Simulation summary

Compound & System & Theory & Remark & ⁷¹Ga NMR quadrupolar coupling parameter C_Q [MHz] \\
\hline
non-crystalline InGaZnO4 formed by cooling at 3 kelvin per picosecond & Ga atom (bonded to 4 O; 2.66 Å from the defect) at interstitial H (charge -1; as a hydroxyl; nearest metals Ga at 2.2 Å, In at 2.5 Å, Zn at 2.6 Å, Ga at 2.7 Å and Ga at 2.8 Å) & LAK on r2SCAN geometries & such values missed their lab check; a learned potential made the glass; it may ionize in a larger cell; metals trap two of the electrons, and in HSE06 such forms are almost never as stable as charge +1; includes a lasting rearrangement of the glass & 12.7 \\